Calculated properties

With PBE, we obtain for InAuSb2 (C2/m) a mean distance from the Au site to its 5 nearest neighbours of 2.953 Å.